Calculated properties

According to DFT-r2SCAN, Ge$_3$Si$_5$ (Cmm2, No. 35) has a longest distance from Si to its first shell of neighbours of 2.397 Å.
According to DFT-r2SCAN, Sn$_2$GeSi$_3$N$_8$ (Pm, No. 6) (remark: doubtful) has a hole mass (harmonic mean over directions) of 1.570 m_e.
At the DFT-r2SCAN level, L10 NiPd shows a bulk modulus of 198 GPa.
At the DFT-r2SCAN level, YV2F11 (I4/mcm) shows a net moment of 0.1 μB/atom.